DFT results

Crystal	Space group	Case	Method	Remark	Result
GeSi₃	#115	substitutional K on the Ge site, chemically ordered alloy	DFT (r2SCAN)	this charge state isn't settled	K–Si nearest-neighbour bond length for charge +1 2.95 Å; distance of the K atom from the lattice site, charge +1 1.20 Å; K–Si nearest-neighbour bond length for charge -1 3.05 Å; distance of the K atom from the lattice site, charge -1 1.12 Å
zinc blende GeSi	-	substitutional K on the Ge site	DFT (r2SCAN)	-	K–Si nearest-neighbour bond length for charge -1 2.78 Å; distance of the K atom from the lattice site, charge -1 1.40 Å
3C-SiC	-	substitutional K on the C site	DFT (r2SCAN)	-	K–Si nearest-neighbour bond length for charge +4 2.58 Å; distance of the K atom from the lattice site, charge +4 0.05 Å; K–Si nearest-neighbour bond length for charge +3 2.61 Å; distance of the K atom from the lattice site, charge +3 0.06 Å; K–Si nearest-neighbour bond length for charge +2 2.62 Å; distance of the K atom from the lattice site, charge +2 0.06 Å
diamond cubic Si	Fd-3m	K on Si's site	hybrid DFT (HSE06)	-	K–Si nearest-neighbour bond length for charge +1 2.98 Å; distance of the K atom from the lattice site, charge +1 0.75 Å; K–Si nearest-neighbour bond length for charge 0 2.77 Å; distance of the K atom from the lattice site, charge 0 1.27 Å; K–Si nearest-neighbour bond length for charge -1 2.77 Å; distance of the K atom from the lattice site, charge -1 1.29 Å